Computed values

1. ferroelectric LiTaO3 (R3c), Cu on the Ta site (CuTa): DFT (r2SCAN) (remark: this charge state isn't settled) d_min(Cu–O), q = +4 1.78 Å, Cu off-site displacement, q = +4 0.59 Å